Simulation summary

| compound | space group | system | method | result | measured |
|---|---|---|---|---|---|
| PaO2Cl | P21/c | - | r2SCAN | density 6.69 g/cm³; energy above competing phases 38 meV/atom; cohesive energy 6.64 eV/atom | - |
| Eu2Ta2O7Cl2 | C2/m | - | r2SCAN | energy of formation -3.03 eV/atom | - |
| KBe4AsSe3 | Amm2 | - | r2SCAN+rVV10 | volume 21.4 Å³/atom | - |
| BeInI4 | P222 | - | r2SCAN+rVV10 | density 4.32 g/cm³; energy above competing phases 50 meV/atom; cohesive energy 2.62 eV/atom | - |
| Ba2SiO3(CO3) | P21 | - | r2SCAN | volume 15.6 Å³/atom | - |
| YPt2Si2 | P4/nmm | - | PBE | density 10.20 g/cm³; energy above competing phases -56 meV/atom; cohesive energy 5.97 eV/atom; states at Fermi level 0.49 per eV per atom | - |
| ThCr2Si2-type SrCo2Si2 | I4/mmm | - | PBE | density 5.23 g/cm³; energy above competing phases -1 meV/atom; cohesive energy 4.68 eV/atom; states at Fermi level 0.38 per eV per atom | - |
| TiPdSi | Pnma | - | r2SCAN | energy of formation -0.87 eV/atom | - |
| Fe3GeTe | P-6m2 | - | r2SCAN | volume 16.1 Å³/atom | - |
| La2MnGaO6 | P21/c | - | r2SCAN+rVV10 | largest atomic moment 3.22 μB; magnetisation 0.00 T; lead of parallel spins over the best other order -1 meV per magnetic atom | - |
| YTiTaO6 | Pc | - | r2SCAN | net moment 0.00 μB/atom | - |
| LaTc4O12 | Im-3m | - | r2SCAN | energy of formation -1.87 eV/atom | - |
| MgCoCr4O8 | F-43m | - | r2SCAN+U | volume 10.4 Å³/atom | - |
| AlSbSe2S | Pnma | - | HSE06 | calculated band gap 2.00 eV | - |
| Sr2Ca3Lu4O11 | C2/m | - | r2SCAN | energy of formation -3.48 eV/atom | - |
| CuBr | P63/mmc | - | r2SCAN+D4 | density 5.52 g/cm³; energy above competing phases 92 meV/atom | CuBr (F-43m): density 5.1 g/cm³ |
| Na3Cr4O8 | R-3m | - | PBE | net moment 0.00 μB/atom | - |
| LiMoON | P63mc | - | PBE | density 5.87 g/cm³; energy above competing phases -89 meV/atom; cohesive energy 5.45 eV/atom | - |
| NO | P21/m | - | r2SCAN+D4 | largest atomic moment 0.18 μB; magnetisation 0.00 T; lead of parallel spins over the best other order -7 meV per magnetic atom | - |
| MnFe2S4 | C2 | - | r2SCAN | net moment 0.00 μB/atom | - |
| LiCd9Ti4Cl26 | R3 | - | r2SCAN+U+rVV10 | volume 24.1 Å³/atom | - |
| CeAgGe | P63mc | - | r2SCAN | energy of formation -0.65 eV/atom | - |
| ThOsAl2Si | I4mm | - | r2SCAN | bulk modulus 119 GPa | - |
| ZrTa2Si | P4/mmm | spin-unpolarized | PBE | density 10.84 g/cm³; cohesive energy 7.25 eV/atom; states at Fermi level 0.73 per eV per atom | - |
| NiAlF6 | R-3 | - | r2SCAN+U | largest atomic moment 2.27 μB; magnetisation 0.00 T; lead of parallel spins over the best other order -2.6 meV per magnetic atom | - |
| LiNd2BiO6 | P21/c | - | r2SCAN | density 7.50 g/cm³; energy above competing phases 25 meV/atom | - |
| CsTaS3 | Pnma | - | r2SCAN+rVV10 | energy of formation -1.37 eV/atom | - |
| Ra2NiPoO6 | Fm-3m | - | r2SCAN+U | largest atomic moment 1.68 μB; magnetisation 0.00 T; lead of parallel spins over the best other order -65.4 meV per magnetic atom | - |
| TaOsSi | F-43m | - | r2SCAN | energy of formation -0.30 eV/atom | - |
| NaBa2OsO6 | Fm-3m | - | r2SCAN | largest atomic moment 0.44 μB; magnetisation 0.08 T; size of the spin polarisation at Fermi level 97 %; lead of parallel spins over the best other order 13 meV per magnetic atom | saturation moment per atom 0.02 μB (double perovskite) |
| Fr2TaOF5 | Cm | - | r2SCAN | electronic permittivity by r2SCAN 2.51 | - |
| ZnSnP2 | Pmc21 | - | HSE06 | energy of formation -0.25 eV/atom | ZnSnP2 (I-42d): formation enthalpy -86.6 kJ/mol, or -0.224 eV/atom |